DFT results

[DFT-PBEsol] amorphous SiO2 with a surface OH density of 4.1 nm⁻², band of the wag of CH2 bonded to two C (one mode per cell) at the reacting site after the step O-H* + O-Si(nPr)Cl2* → (O)2Si(nPr)Cl* + HCl (earlier: Si(nPr)Cl3 binds at O-H and loses Cl as HCl), computational cell 1.5 nm² in area (remark: such values missed their lab check in r2SCAN+rVV10; one small patch, and a learned potential made the glass; the product may have lower forms): ω_harm = 1312 cm-1
[DFT-PBEsol] V monomer on Mo(110) (remark: the same calculation in r2SCAN+rVV10 missed its lab check on barriers; functionals disagree on its spin): E_d (hopping, easiest direction) = 0.412 eV